We ran r²SCAN+rVV10 on SiH3(NiPr2) adsorbed on bare rutile TiO2(110) (coverage 0.87 per nm², intact) (remark: at best metastable, as a reacted form is lower in r2SCAN+rVV10) and found that its shortest bond from adsorbate H to surface Ti is 2.02 Å, its largest change in Si-H bond length on adsorption is 0.033 Å and its largest change in Si-N bond length on adsorption is -0.017 Å.